PBEsol ΔSCF on r²SCAN+rVV10 geometries gives a surface Ti atom (bonded to 5 O and Cl; 2.7 Å below the adsorbate-free surface's top heavy atom) beside reacted F2 (split into 2 × F (on Ti)) on chlorinated rutile TiO2(110), with 2.6 terminal Cl and 2.6 bridging Cl per nm² (coverage 0.87 per nm²) (remark: its lab check passed, but had no case like this; its calibration, in a metal, may not carry over; other products may be lower; less sure, as electrons probably drifted into a level that the hole pulls down; less sure for a transition metal in a compound) a binding energy Eb of the titanium 2p3/2 level with respect to the vacuum level of the surface without adsorbates (calibrated to one measured line) of 463.59 eV.

ωB97M-V//r²SCAN+rVV10 with a CCSD(T) cluster correction gives the etch step (*O)3Si(OH) + HF(g) + NH3(g) → (*O)2SiF(OH) + *OH + NH3(g) (HF breaking the Si-O back bond, with NH3 as the proton's relay) on OH-terminated α-cristobalite SiO2(101) (4.9 single silanols/nm²) (1.63 nm² cell) (remark: r2SCAN+rVV10 missed its lab check on barriers; a barrierless path may exist; a higher saddle may lie on the way; the product is barely a minimum; the saddle covers only a later part of the step; the saddle covers only part of the step) a reverse reaction barrier with the products still adsorbed of 0.02 eV.